- KIrS2 [R-3m]: optB88-vdW incompressibility 75 GPa